InGaZnO4 (amorphous, low density, 5.53 g/cm³), O atom (bonded to 2 In and 1 Ga; 3.09 Å from the defect) at interstitial H (charge +1; as a hydroxyl; nearest metals Ga at 2.3 Å, In at 2.8 Å, In at 2.9 Å, In at 3.2 Å and In at 3.3 Å)
functional: LAK on r2SCAN geometries
remark: such values missed their lab check; a learned potential made the glass; the sign means little, as η is near 1
C_Q(¹⁷O): 4.12 MHz